Calculated properties

compound & space group & case & method & remark & M_tot per cell [μB] \\
\hline
NiPt2Fe & P4/mmm, no. 123 & In substituting for Ni, 1/8 substitution & DFT-PBEsol & doubtful & 36.19 \\